Relaxed structures from a DFT study of Se on P's site at the P core of the 90° Shockley partial in InP (F-43m)

They can include metastable forms and reference structures, such as a clean host or a free molecule. Learned potentials proposed many of the starting structures, and made any amorphous part.

The defect in the dipole's cell (In288P287Se, charge +1), relaxed in r2SCAN:
576
Lattice="20.4103 -20.5032 0.021 22.9027 20.5032 -0.0398 0 0 16.707" pbc="T T T"
P 11.417 -10.668 0.019
P 21.135 -7.263 0.002
P 28.299 -7.268 0.002
In 8.952 -6.362 0.015
In 23.544 -6.402 0.001
In 30.698 -6.442 0.025
P 30.776 -3.871 0.013
P 37.704 -3.939 0.006
P 8.854 -3.809 0.014
P 23.691 -3.839 -0.003
In 3.967 -2.976 0.005
In 18.928 -2.986 -0.003
In 26.096 -2.966 -0.008
P 19.362 -0.452 -0.009
In 1.113 0.427 0.002
In 8.185 0.407 0.034
P 36.889 2.92 0.011
P 22.066 2.989 -0.01
In 17.373 3.9 -0.005
In 24.476 3.869 -0.012
P 17.439 6.443 0.005
P 24.593 6.422 -0.006
P 31.881 6.377 0.034
In 19.829 7.28 -0.004
In 27.006 7.276 0.005
In 34.315 7.258 0.001
P 12.646 9.79 -0.013
P 19.841 9.831 0.004
P 27.05 9.833 -0.006
In 15.04 10.621 0.032
In 22.235 10.693 -0.009
In 29.466 10.695 0.008
P 22.185 13.25 -0.014
P 29.44 13.253 -0.015
In 17.396 14.013 -0.001
In 24.588 14.106 -0.021
In 19.65 17.484 -0.029
P 3.535 -0.44 0.065
P 15.007 13.173 0.089
In 14.543 0.594 0.195
In 31.765 3.829 0.23
In 33.181 -3.124 0.302
P 33.936 -0.641 0.942
In 12.054 0.596 1.463
P 36.015 -0.638 1.756
P 12.755 -3.717 1.927
In 12.675 -6.293 2.029
P 30.045 -0.504 2.01
In 25.379 0.443 1.995
In 40.859 0.445 2.046
P 11.422 3.039 2.012
In 6.755 3.896 2.03
In 13.784 3.941 2.046
In 9.063 7.279 2.029
P 22.848 20.056 2.047
P 17.628 -17.51 2.094
In 20.042 -16.646 2.094
P 19.912 -14.094 2.091
P 27.08 -14.061 2.066
In 15.04 -13.258 2.099
In 22.321 -13.241 2.09
P 15.037 -10.683 2.092
P 22.284 -10.684 2.087
P 29.446 -10.681 2.077
In 31.856 -9.906 2.089
In 10.216 -9.757 2.115
In 17.467 -9.821 2.094
In 24.684 -9.824 2.088
P 31.843 -7.365 2.095
P 17.517 -7.256 2.099
P 24.718 -7.268 2.087
P 10.233 -7.174 2.1
In 19.944 -6.404 2.092
In 27.117 -6.428 2.087
P 27.223 -3.866 2.078
P 5.224 -3.813 2.106
P 20.097 -3.844 2.097
In 36.523 -3.156 2.108
In 22.52 -2.969 2.081
In 29.617 -3.05 2.099
In 7.648 -2.911 2.14
In 15.281 -2.926 2.058
P 15.905 -0.44 2.116
P 22.943 -0.428 2.059
In 4.786 0.432 2.13
In 18.277 0.425 2.107
P 4.39 2.977 2.07
P 18.503 2.982 2.083
P 25.695 2.992 2.064
In 35.55 3.739 2.086
In 28.137 3.832 2.088
In 20.893 3.854 2.084
P 35.511 6.326 2.072
P 21.002 6.41 2.086
P 28.239 6.396 2.081
P 13.838 6.475 2.081
In 16.242 7.261 2.093
In 23.398 7.282 2.086
In 30.666 7.256 2.14
P 16.244 9.807 2.116
P 23.435 9.84 2.083
P 30.705 9.829 2.094
In 18.634 10.656 2.095
In 25.843 10.703 2.082
P 18.588 13.21 2.098
P 25.812 13.263 2.071
In 20.973 14.081 2.078
In 28.228 14.133 2.076
P 20.843 16.638 2.062
In 23.231 17.509 2.05
In 34.226 -6.555 2.227
P 7.238 -0.375 2.252
P 33.038 2.879 2.254
P 34.174 -4.013 2.421
In 32.334 0.414 2.668
P 12.319 -0.418 3.853
In 28.822 0.425 4.043
In 37.099 0.426 4.003
In 11.647 -2.882 4.087
P 26.442 -0.441 4.132
P 39.57 -0.441 4.059
P 14.92 2.973 4.119
P 36.85 2.969 4.147
P 7.874 3.105 4.141
In 39.293 3.843 4.131
In 10.264 3.938 4.111
P 10.254 6.481 4.119
P 24.441 16.649 4.143
In 19.644 17.52 4.136
P 21.228 -17.519 4.181
In 23.631 -16.66 4.183
P 16.278 -14.103 4.18
P 23.505 -14.106 4.178
In 25.901 -13.252 4.172
In 18.702 -13.244 4.179
P 11.421 -10.674 4.193
P 18.677 -10.686 4.177
P 25.852 -10.7 4.174
In 28.249 -9.876 4.17
In 13.837 -9.761 4.172
In 21.092 -9.831 4.176
P 21.139 -7.273 4.175
P 28.247 -7.332 4.176
P 13.862 -7.18 4.15
In 30.658 -6.6 4.189
In 16.313 -6.362 4.183
In 23.543 -6.405 4.172
In 9.032 -6.231 4.192
P 30.642 -4.073 4.17
P 37.709 -3.91 4.21
P 16.432 -3.8 4.19
P 23.684 -3.848 4.168
P 9.068 -3.628 4.197
In 3.942 -2.987 4.184
In 18.898 -2.965 4.179
In 26.086 -2.99 4.164
P 3.541 -0.446 4.174
P 19.361 -0.434 4.235
In 1.14 0.434 4.152
In 14.715 0.401 4.193
In 21.788 0.436 4.179
P 29.353 2.946 4.183
P 22.082 2.987 4.166
In 17.307 3.83 4.162
In 24.493 3.86 4.158
P 17.405 6.389 4.18
P 24.613 6.421 4.164
P 31.878 6.355 4.24
In 19.798 7.247 4.173
In 34.308 7.247 4.167
In 12.651 7.285 4.169
In 27.027 7.288 4.167
P 12.639 9.826 4.176
P 19.827 9.803 4.178
P 27.079 9.854 4.163
In 15.049 10.607 4.214
In 22.22 10.677 4.171
In 29.498 10.741 4.175
P 22.176 13.234 4.165
P 29.51 13.319 4.157
In 17.396 14.035 4.192
In 24.577 14.095 4.157
In 31.84 3.778 4.339
P 15.028 13.149 4.27
In 8.361 0.588 4.38
In 32.926 -3.133 4.494
P 32.252 -0.639 5.134
In 10.846 0.589 5.652
P 30.173 -0.633 5.952
P 36.123 -0.505 6.139
In 40.826 0.432 6.149
In 29.58 -3.13 6.241
In 25.354 0.46 6.248
P 11.429 3.038 6.175
In 20.882 3.84 6.249
In 13.819 3.856 6.223
In 28.12 3.86 6.243
P 13.832 6.413 6.239
In 9.065 7.274 6.221
P 25.804 13.245 6.242
In 20.974 14.091 6.249
In 28.217 14.111 6.238
P 20.838 16.651 6.228
In 23.227 17.522 6.228
P 22.853 20.072 6.193
P 17.6 -17.519 6.26
In 20.022 -16.66 6.266
P 19.903 -14.104 6.269
P 27.08 -14.066 6.274
In 22.313 -13.251 6.268
In 15.076 -13.215 6.267
P 15.054 -10.652 6.255
P 22.276 -10.692 6.267
P 29.447 -10.681 6.261
In 31.851 -9.882 6.29
In 10.216 -9.757 6.279
In 17.483 -9.81 6.263
In 24.675 -9.831 6.26
P 17.53 -7.253 6.256
P 24.705 -7.277 6.264
P 31.844 -7.339 6.301
P 10.233 -7.175 6.277
In 27.106 -6.454 6.266
In 19.954 -6.403 6.262
In 12.674 -6.295 6.262
P 27.189 -3.898 6.263
P 5.205 -3.841 6.262
P 20.105 -3.848 6.255
P 12.743 -3.713 6.269
In 36.509 -3.055 6.279
In 22.526 -2.977 6.259
In 7.617 -2.918 6.263
In 15.249 -2.91 6.3
P 6.994 -0.432 6.314
P 22.953 -0.439 6.263
In 4.627 0.426 6.297
In 18.118 0.432 6.308
P 4.382 2.983 6.257
P 18.479 2.977 6.255
P 25.686 3.005 6.253
In 6.757 3.887 6.257
In 35.64 3.851 6.275
P 20.997 6.4 6.258
P 28.23 6.418 6.26
P 35.558 6.409 6.251
In 16.226 7.242 6.271
In 23.397 7.269 6.25
In 30.657 7.275 6.302
P 16.24 9.792 6.299
P 23.433 9.828 6.255
P 30.701 9.845 6.267
In 18.633 10.643 6.267
In 25.841 10.687 6.25
P 18.596 13.195 6.268
In 34.235 -6.536 6.371
P 15.658 -0.375 6.417
P 33.221 2.94 6.424
P 34.192 -3.988 6.49
In 33.847 0.464 6.823
P 10.575 -0.434 8.028
In 29.122 0.436 8.19
In 37.366 0.402 8.167
In 25.894 -13.202 8.346
P 25.871 -10.652 8.35
In 13.846 -9.793 8.349
In 28.275 -9.823 8.347
P 13.896 -7.226 8.327
In 16.337 -6.392 8.349
P 16.485 -3.84 8.345
P 23.694 -3.838 8.35
In 26.098 -2.963 8.344
In 11.273 -2.9 8.259
P 19.363 -0.452 8.345
P 39.749 -0.456 8.28
P 26.642 -0.433 8.261
In 21.763 0.44 8.329
P 36.877 2.936 8.341
P 7.931 2.982 8.322
P 22.066 2.989 8.342
P 29.386 2.978 8.309
P 14.998 3.106 8.335
In 10.291 3.893 8.275
In 17.373 3.9 8.349
In 24.476 3.869 8.335
In 39.296 3.856 8.321
P 10.252 6.441 8.302
P 24.595 6.422 8.346
In 12.653 7.246 8.326
In 19.829 7.28 8.349
In 27.01 7.274 8.347
In 34.305 7.265 8.337
P 12.646 9.79 8.341
P 27.052 9.832 8.345
In 22.235 10.693 8.344
P 22.186 13.25 8.338
P 29.441 13.256 8.336
In 24.589 14.106 8.331
P 24.459 16.662 8.314
In 19.643 17.49 8.322
P 21.219 -17.522 8.354
In 23.618 -16.657 8.36
P 16.282 -14.09 8.357
P 23.51 -14.098 8.356
In 18.706 -13.235 8.359
P 11.418 -10.66 8.372
P 18.675 -10.675 8.357
In 21.092 -9.822 8.355
P 21.137 -7.262 8.356
P 28.301 -7.266 8.356
In 8.953 -6.36 8.368
In 23.545 -6.4 8.354
In 30.7 -6.437 8.377
P 30.781 -3.866 8.363
P 37.697 -3.935 8.353
P 8.854 -3.808 8.368
In 3.968 -2.976 8.358
In 18.929 -2.985 8.35
P 3.535 -0.44 8.418
In 1.113 0.427 8.355
In 8.186 0.408 8.387
In 31.857 3.789 8.443
P 17.439 6.443 8.359
P 31.882 6.367 8.387
P 19.842 9.831 8.357
In 15.04 10.621 8.387
In 29.467 10.698 8.353
P 15.006 13.173 8.444
In 17.393 14.018 8.35
In 14.543 0.594 8.549
In 33.182 -3.093 8.644
P 33.936 -0.615 9.258
In 12.054 0.597 9.817
P 36.01 -0.636 10.091
P 12.755 -3.716 10.281
In 25.381 0.443 10.342
P 17.631 -17.51 10.433
In 20.044 -16.646 10.444
P 19.913 -14.094 10.444
P 27.081 -14.06 10.419
In 15.042 -13.256 10.446
In 22.322 -13.24 10.444
P 15.038 -10.681 10.444
P 22.285 -10.684 10.441
P 29.446 -10.68 10.431
In 31.856 -9.903 10.442
In 17.468 -9.819 10.447
In 24.685 -9.822 10.442
P 31.843 -7.361 10.448
P 24.719 -7.266 10.44
In 19.945 -6.403 10.445
In 27.118 -6.425 10.439
In 12.675 -6.291 10.382
P 27.225 -3.864 10.431
In 22.521 -2.969 10.433
In 29.62 -3.047 10.447
In 15.281 -2.926 10.412
P 30.052 -0.5 10.36
P 22.945 -0.428 10.411
In 40.857 0.445 10.389
P 4.391 2.977 10.423
P 11.423 3.039 10.366
P 18.504 2.982 10.436
P 25.693 2.993 10.412
In 35.553 3.744 10.418
In 28.132 3.835 10.404
In 6.755 3.896 10.384
In 13.784 3.941 10.4
In 20.893 3.854 10.436
P 35.513 6.33 10.411
P 21.002 6.41 10.439
P 28.237 6.399 10.431
P 13.838 6.475 10.435
In 9.063 7.28 10.383
In 16.242 7.261 10.447
In 23.399 7.282 10.435
P 23.436 9.84 10.435
P 30.703 9.842 10.443
In 18.635 10.657 10.447
In 25.843 10.704 10.432
P 18.588 13.21 10.447
P 25.813 13.263 10.424
In 20.973 14.082 10.429
In 28.228 14.133 10.429
P 20.843 16.639 10.409
In 23.23 17.51 10.402
P 22.846 20.056 10.398
In 10.218 -9.753 10.465
P 17.518 -7.255 10.452
P 10.233 -7.171 10.455
P 5.225 -3.812 10.459
P 20.098 -3.843 10.45
In 36.518 -3.153 10.454
In 7.649 -2.911 10.494
P 15.905 -0.44 10.47
In 4.786 0.432 10.483
In 18.277 0.425 10.46
In 30.659 7.273 10.459
P 16.244 9.807 10.47
In 34.224 -6.547 10.577
P 7.238 -0.374 10.605
P 33.038 2.884 10.588
P 34.168 -4.003 10.764
In 32.349 0.418 10.994
P 12.319 -0.417 12.208
In 37.103 0.411 12.321
In 11.647 -2.881 12.441
P 39.575 -0.443 12.408
In 28.824 0.412 12.389
P 21.229 -17.519 12.532
In 23.631 -16.659 12.536
P 16.278 -14.104 12.53
P 23.506 -14.106 12.532
In 25.902 -13.251 12.525
In 18.704 -13.244 12.531
P 11.422 -10.673 12.547
P 18.677 -10.686 12.53
P 25.853 -10.698 12.528
In 28.25 -9.873 12.523
In 13.838 -9.76 12.522
In 21.092 -9.831 12.529
P 21.139 -7.272 12.528
P 28.248 -7.329 12.529
P 13.862 -7.179 12.504
In 30.66 -6.596 12.543
In 16.314 -6.362 12.536
In 23.543 -6.405 12.526
In 9.032 -6.231 12.546
P 30.642 -4.066 12.523
P 16.432 -3.8 12.543
P 23.684 -3.847 12.521
In 3.942 -2.988 12.537
In 18.898 -2.964 12.531
In 26.086 -2.989 12.517
P 3.541 -0.446 12.527
P 26.44 -0.439 12.484
In 1.139 0.434 12.503
In 14.715 0.401 12.547
In 21.788 0.436 12.53
P 29.311 2.95 12.532
P 14.92 2.973 12.473
P 22.082 2.987 12.519
P 36.867 2.958 12.471
P 7.873 3.106 12.494
In 17.308 3.83 12.516
In 39.316 3.843 12.474
In 10.264 3.939 12.465
In 24.493 3.861 12.507
In 31.726 3.875 12.512
P 17.406 6.389 12.534
P 24.611 6.422 12.517
P 10.254 6.482 12.473
In 19.799 7.248 12.526
In 12.651 7.287 12.522
In 27.022 7.292 12.512
In 34.324 7.25 12.501
P 12.639 9.828 12.529
P 19.828 9.804 12.531
P 27.078 9.857 12.516
In 22.221 10.676 12.524
In 29.496 10.744 12.527
P 22.176 13.234 12.517
P 29.51 13.321 12.512
In 17.398 14.032 12.541
In 24.577 14.094 12.51
P 24.441 16.649 12.495
In 19.647 17.518 12.486
P 37.712 -3.913 12.553
P 9.068 -3.628 12.552
P 19.361 -0.433 12.588
P 31.872 6.41 12.59
In 15.048 10.61 12.566
P 15.027 13.153 12.619
In 8.361 0.589 12.734
In 32.93 -3.135 12.843
P 32.241 -0.625 13.481
In 10.846 0.589 14.006
P 30.168 -0.628 14.313
P 36.178 -0.516 14.488
In 40.829 0.43 14.5
P 11.429 3.039 14.529
P 22.855 20.072 14.546
P 17.603 -17.521 14.613
In 20.026 -16.66 14.619
P 19.902 -14.104 14.622
P 27.08 -14.066 14.627
In 22.314 -13.251 14.621
In 15.083 -13.214 14.62
P 15.052 -10.654 14.608
P 22.276 -10.693 14.621
P 29.448 -10.68 14.615
In 31.852 -9.881 14.643
In 10.218 -9.759 14.634
In 17.483 -9.812 14.616
In 24.675 -9.831 14.613
P 17.529 -7.255 14.609
P 24.705 -7.276 14.617
P 10.232 -7.177 14.631
In 27.106 -6.454 14.62
In 19.953 -6.404 14.615
In 12.674 -6.296 14.617
P 27.188 -3.897 14.617
P 5.204 -3.842 14.616
P 20.104 -3.849 14.609
P 12.743 -3.714 14.622
In 29.58 -3.131 14.596
In 36.526 -3.077 14.632
In 22.525 -2.978 14.612
In 7.616 -2.918 14.617
P 22.95 -0.439 14.616
In 4.626 0.426 14.65
In 25.351 0.459 14.6
P 4.381 2.983 14.61
P 18.48 2.977 14.609
P 25.678 3.004 14.608
In 20.883 3.84 14.603
In 6.756 3.887 14.61
In 13.819 3.856 14.576
In 28.1 3.876 14.6
In 35.797 3.871 14.621
P 13.832 6.414 14.592
P 20.997 6.4 14.612
P 28.218 6.427 14.615
P 35.552 6.404 14.604
In 16.226 7.243 14.624
In 9.065 7.275 14.574
In 23.396 7.269 14.605
P 23.432 9.828 14.609
P 30.699 9.851 14.624
In 18.633 10.642 14.62
In 25.84 10.687 14.605
P 18.596 13.195 14.621
P 25.803 13.245 14.596
In 20.975 14.089 14.602
In 28.217 14.11 14.593
P 20.839 16.649 14.579
In 23.227 17.521 14.58
P 31.845 -7.337 14.655
In 34.237 -6.536 14.723
In 15.249 -2.911 14.654
P 6.993 -0.432 14.668
In 18.118 0.431 14.662
In 30.637 7.287 14.665
P 16.24 9.793 14.651
P 34.197 -3.983 14.843
P 15.659 -0.375 14.77
Se 33.211 2.926 14.773
In 33.88 0.291 15.205
P 10.574 -0.435 16.382
In 37.384 0.385 16.541
In 11.272 -2.901 16.613
P 39.765 -0.46 16.638
P 26.633 -0.435 16.616
In 29.11 0.422 16.555
In 10.291 3.893 16.629
P 21.218 -17.523 16.71
In 23.617 -16.658 16.714
P 16.28 -14.093 16.713
P 23.509 -14.099 16.71
In 18.706 -13.236 16.713
In 25.894 -13.203 16.7
P 18.674 -10.677 16.711
P 25.87 -10.653 16.703
In 13.846 -9.795 16.706
In 21.091 -9.823 16.709
In 28.274 -9.825 16.7
P 13.894 -7.229 16.68
In 16.336 -6.394 16.703
P 16.484 -3.842 16.699
In 21.763 0.44 16.684
P 7.931 2.982 16.676
P 29.354 2.97 16.665
P 14.999 3.106 16.688
In 39.315 3.854 16.682
P 10.252 6.441 16.655
In 12.653 7.246 16.679
P 24.458 16.662 16.668
